Computed values

| Compound | Case | Theory | Remark | Result |
|---|---|---|---|---|
| aluminum nitride | vacancy–Mg complex (Vac_N–Mg_Al), charge +1, spin 1/2, about Cs symmetry, nucleus: Al with 4 N at 1.86 to 1.92 Å, 2.97 Å from the atom with the most spin, mean of 2 alike | r2SCAN on HSE06 geometries | - | quadrupole coupling eQVzz/h of ²⁷Al -3.39 MHz; net spin on the atom (in its Voronoi cell) 0.004 electrons |
| glassy Ga2O3 | O atom (bonded to 3 Ga at 1.83 to 2.01 Å) (the higher in coupling of 2 such), defect-free, melt-quenched sample 8 | r2SCAN with semicore states | such values missed their lab check; a learned potential made the glass | quadrupole coupling C_Q of ¹⁷O 5.06 MHz |
| H/Si0.5Ge0.5(100)-(2×1) with two H per dimer (one on each atom) | band of the symmetric C-H stretch of CH2 bonded to C and N (one mode per cell) at the reacting site after the step Si-H* + Hf(NEtMe)4 → Si-Hf(NEtMe)3* + HNEtMe, A_cell = 1.2 nm² | rev-vdW-DF2 | not checked against measurements; one random arrangement of the alloy; the product may have lower forms | infrared intensity (per cell, field normal to the surface) 19 km/mol |
| hydroxylated α-cristobalite SiO2(101) (single silanols, 4.9 OH/nm²) | N atom (in C4H13HfN2O; bonded to 2 C and Hf; one of 2 alike) of the adsorbed product of the step O-Hf(C5H5)(NMe2)2* + H2O → O-Hf(NMe2)2(OH)* + CpH (earlier: HfCp(NMe2)3 binds at O-H and loses NMe2 as HNMe2), adsorption density 0.61 nm⁻² | PBEsol ΔSCF on r2SCAN+rVV10 geometries | not checked against measurements; the product may have lower forms | core-level N 1s binding-energy shift (relative to N bonded to 2 C and Hf in gaseous HfCp(NMe2)3, a mean over 3 such atoms) 0.69 eV |
| baddeleyite-type hafnia | vacancy–S complex (Vac_O–S_O), first O site 3-coordinate by Hf, mean 2.08 Å, second O site 3-coordinate by Hf, mean 2.08 Å, spin-only moments 0 μB (charge +2) and 1 μB (charge +1), charge +1 in a higher-lying local minimum | HSE06 | it has rearranged away from the named sites; from an extrapolated curve; such barriers missed their lab check, and real ones can be far lower | classical capture barrier from the configuration-coordinate curves (electron capture at charge +2) 0.06 eV |
| amorphous In-Ga-O with In:Ga = 2:1 | O atom (of a hydroxyl; neighbours In at 2.24 Å (which has 3 O), In at 2.29 Å (5 O), In at 2.33 Å (7 O); H at 0.994 Å; 0.99 Å from the defect) at interstitial H (charge -1; as a hydroxyl; nearest metals In at 2.6 Å, In at 2.6 Å, In at 2.6 Å, Ga at 2.8 Å and In at 2.9 Å) | r2SCAN ΔSCF | a learned potential made the glass; it may ionize in a larger cell; metals trap two of the electrons, and in HSE06 such forms are almost never as stable as charge +1; without the cell's charged background, about 0.2 eV higher per unit of positive charge | core-level O 1s binding-energy shift (relative to its element's mean in the defect-free film) 0.60 eV |
| OH-bearing amorphous InGaZnO4 in reconstructed form, with HCl added at 3.4 per nm² | recoil ejection of ZnCl from the surface, outward momentum normal to the surface imparted to the entire ZnCl moiety, attached via 2 Zn–O bonds with its Zn lying 1.08 Å beneath the topmost atom, 1.16 nm² simulation cell, 0 K | r2SCAN molecular dynamics | not checked against measurements; may be off, as the trajectory didn't conserve energy well; a learned potential made the glass | outward kinetic energy left to the ZnCl(OH) once it has escaped (estimated after a recoil of 5.227 eV) 0.23 eV |
| amorphous In-Ga-O with In:Ga = 1:5 | O atom (bonded to 1 In and 2 Ga; 3.17 Å from the defect) at an O vacancy (charge +2; the missing O was bonded to 3 Ga; nearest metals Ga at 2.2 Å, Ga at 2.6 Å, Ga at 2.9 Å, Ga at 3.1 Å and Ga at 3.1 Å) | HSE06 on r2SCAN geometries | such values missed their lab check; a learned potential made the glass | quadrupole coupling C_Q of ¹⁷O 6.37 MHz |
| reaction HCl* → Cl* + H* on Al-terminated D023-ZrAl3(110) | - | harmonic transition-state theory on optB88-vdW//rev-vdW-DF2 | the same calculation in rev-vdW-DF2 missed its lab check on barriers | log10 of the forward rate constant in s⁻¹ (200 °C) 11.5; log10 of the forward rate constant in s⁻¹ (300 °C) 11.5; log10 of the forward rate constant in s⁻¹ (400 °C) 11.5; log10 of the backward rate constant in s⁻¹ (300 °C, per site at unit coverages) -3.5; log10 of the reaction probability per collision from the gas (300 °C) -0.3 |
| HCHO* dissociation to HCO* + H* on (CH3)3CN/Mo(110) with 2.9 (CH3)3CN species/nm² | lateral cell area: 1.75 nm² | RPBE//rev-vdW-DF2 | any barrier to entering the layer is left out | energy of the transition state relative to the gas-phase reactant -0.70 eV |
| MgAl2O4 with an amorphous structure | one H2 molecule, lowest-energy site in one cell, centered 2.65 Å from the nearest atom of the pristine glass, shortest contact H–O 2.46 Å | PBE0-D3(BJ) on r2SCAN+rVV10 geometries | not checked against measurements; a learned potential made the glass | solution energy (from the free gas, negative if bound) -0.08 eV |
| gas-phase dissociative electron attachment e⁻ + Hf(NHMe)(NMe2)3 → Hf(NHMe)(NMe2)2 + NMe2⁻ | - | PBE0-D3(BJ)//ωB97X-D3(BJ) | not checked against measurements | thermochemical threshold energy at 0 K 3.50 eV |
| monoclinic zirconium dioxide | F–Ga complex (F_i–Ga_Zr), charge -1, spin 1/2, about C1 symmetry, nucleus: Ga with 4 O at 1.90 to 1.97 Å, part of the defect, 3.56 Å from the atom with the most spin | r2SCAN on HSE06 geometries | this charge is never the stable one; the isotropic part lacks core polarization; in a test radical the isotropic part was over 25% off the all-electron value | isotropic ⁶⁹Ga hyperfine coupling a -0.79 MHz; axial ⁶⁹Ga hyperfine coupling b (A∥ = a + 2b) 0.27 MHz |
| gaseous CaBr | name: calcium monobromide | binary-encounter-Bethe (BEB) theory on G0W0 levels//ωB97X-D3(BJ) | not checked against measurements | total electron-impact ionization cross section at 50 eV 9.76 Å²; total electron-impact ionization cross section at 70 eV 9.15 Å²; total electron-impact ionization cross section at 100 eV 8.06 Å²; total electron-impact ionization cross section at 200 eV 5.60 Å²; total electron-impact ionization cross section at 500 eV 2.97 Å²; total electron-impact ionization cross section at 1000 eV 1.73 Å² |
| a-In–Ga–Zn–O with cation ratio In:Ga:Zn = 3:1:1 | O atom (neighbours Zn at 1.84 Å (which has 4 O), Ga at 1.87 Å (4 O), In at 2.16 Å (6 O); 2.16 Å from the defect) at an O vacancy (charge +2; the missing O was bonded to 1 In, 1 Ga and 1 Zn; nearest metals In at 2.1 Å, Ga at 2.1 Å, Zn at 2.4 Å, In at 3.2 Å and Ga at 3.3 Å) | r2SCAN | not checked against measurements; a learned potential made the glass; without the cell's charged background, about 0.2 eV higher per unit of positive charge; with the core hole its sign may differ | initial-state O 1s binding-energy shift (relative to its element's mean in the defect-free film) 0.17 eV; initial-state O 1s binding-energy shift (relative to the same atom without the defect) 1.15 eV |
| the aqueous cleavage of the Ti-O bond of Ti(OH)3-OTi(OH)3 (a cluster model of TiO2) by OH⁻ | 2 further explicit waters, etchant at 1 mol/L, hydrolysis | ωB97M-V/SMD//B3LYP-D4 | this method missed its lab check; the metal has fewer neighbors than in many solids, so may react far more easily than its film; the metal may hold too few waters; ωB97M-V's barriers on metals are below measured ones; forms with a further bridge, which can be much lower, were left out | gas-phase electronic part of the Gibbs energy barrier at 25 °C 76.8 kJ/mol; continuum solvation part of the Gibbs energy barrier at 25 °C -32.1 kJ/mol; zero-point part of the Gibbs energy barrier at 25 °C -7.7 kJ/mol; thermal enthalpy part of the Gibbs energy barrier at 25 °C 0.2 kJ/mol; entropic (-TΔS) part of the Gibbs energy barrier at 25 °C -0.1 kJ/mol |